Computed values

YAsTe in Pnma, No. 62; r²SCAN+rVV10; elastic constant (C11) 127 GPa; elastic constant (C12) 55.2 GPa; elastic constant (C13) 38.4 GPa; elastic constant (C22) 132 GPa; elastic constant (C23) 37.3 GPa; elastic constant (C33) 125 GPa
Bi$_3$Rh$_3$Nb$_2$Mg in Cc, No. 9; DFT-r2SCAN; elastic constant (C44) 50.1 GPa; elastic constant (C55) 51.2 GPa; elastic constant (C66) 52.4 GPa; elastic constant (C15) 0.3 GPa; elastic constant (C25) -0.4 GPa; elastic constant (C35) -1.1 GPa
LaNiO$_4$ in P$\bar{1}$, No. 2; r²SCAN+U; elastic constant (C45) -21.0 GPa; elastic constant (C46) 5.6 GPa; elastic constant (C56) -7.7 GPa
LaYO3 in Imma; DFT-r2SCAN; elastic constant (C11) 211 GPa; elastic constant (C12) 72.6 GPa; elastic constant (C13) 103 GPa; elastic constant (C22) 188 GPa; elastic constant (C23) 109 GPa; elastic constant (C33) 292 GPa
CaSO$_4$ in P6$_2$22, No. 180; DFT-r2SCAN; elastic constant (C11) 110 GPa; elastic constant (C12) 38.5 GPa; elastic constant (C13) 37.9 GPa; elastic constant (C33) 152 GPa; elastic constant (C44) 33.9 GPa
CoSbSe$_3$ in Pnma, No. 62; r²SCAN+rVV10; elastic constant (C44) 24.6 GPa; elastic constant (C55) 31.8 GPa; elastic constant (C66) 52.1 GPa
Rh$_4$HfSc$_5$ in P4/mmm, No. 123; DFT-r2SCAN; elastic constant (C11) 211 GPa; elastic constant (C12) 89.3 GPa; elastic constant (C13) 88.6 GPa; elastic constant (C33) 172 GPa; elastic constant (C44) 55.7 GPa; elastic constant (C66) 48.6 GPa
GaCu$_2$Ba$_2$F$_{12}$ in P$\bar{1}$, No. 2; DFT-r2SCAN; elastic constant (C44) 37.3 GPa; elastic constant (C55) 37.5 GPa; elastic constant (C66) 30.2 GPa; elastic constant (C14) -5.4 GPa; elastic constant (C15) 2.6 GPa; elastic constant (C16) 8.5 GPa
pyrite-type NiP$_2$; DFT-r2SCAN; elastic constant (C11) 389 GPa; elastic constant (C12) 41.2 GPa; elastic constant (C44) 94.3 GPa
Ni$_2$BaS$_4$ in P2$_1$/m, No. 11; DFT-r2SCAN; elastic constant (C44) 21.0 GPa; elastic constant (C55) 25.2 GPa; elastic constant (C66) 35.4 GPa; elastic constant (C15) -15.0 GPa; elastic constant (C25) -11.6 GPa; elastic constant (C35) 1.4 GPa
Bi2MgPtO6 in P21/c; DFT-r2SCAN; elastic constant (C44) 75.6 GPa; elastic constant (C55) 67.0 GPa; elastic constant (C66) 60.8 GPa; elastic constant (C15) -11.7 GPa; elastic constant (C25) -4.1 GPa; elastic constant (C35) 3.6 GPa
MgAgZnAl in F-43m; DFT-r2SCAN (remark: elastically unstable); elastic constant (C11) 76.0 GPa; elastic constant (C12) 82.7 GPa; elastic constant (C44) 34.9 GPa
MoV$_2$TaO$_6$ in R3, No. 146; r²SCAN+U; elastic constant (C15) 10.7 GPa
SrPt(PO4)2 in C2/c; DFT-r2SCAN; elastic constant (C46) 19.2 GPa
LiI in P6$_3$/mmc, No. 194; r²SCAN+rVV10; elastic constant (C11) 43.8 GPa; elastic constant (C12) 16.7 GPa; elastic constant (C13) 9.9 GPa; elastic constant (C33) 46.3 GPa; elastic constant (C44) 11.1 GPa
Ir$_5$Zr$_4$Mg in P4/mmm, No. 123; DFT-r2SCAN; elastic constant (C11) 224 GPa; elastic constant (C12) 219 GPa; elastic constant (C13) 120 GPa; elastic constant (C33) 307 GPa; elastic constant (C44) 61.6 GPa; elastic constant (C66) 76.7 GPa